DFT results

| Crystal | Theory | Remark | Barrier height from the adsorbed reactant to the transition state [eV] |
|---|---|---|---|
| dissociation of adsorbed SiBr3I into SiBr2I* and Br* on Si-terminated C54 TiSi2(111) | RPBE//rev-vdW-DF2 | the reactant is unbound in this method, so this means little | 0.48 |
| bond-breaking step that turns adsorbed Ti(NH)Br3 into adsorbed Ti(NH)Br2 plus bromine adatom on N/Ti-terminated TiN(100) | r2SCAN+rVV10//rev-vdW-DF2 | the same calculation in rev-vdW-DF2 missed its lab check | 0.70 |